With LDA, we obtain for a sheet of AgP2BiSe6 (R-3) (4 layers) an ionization energy of 5.68 eV.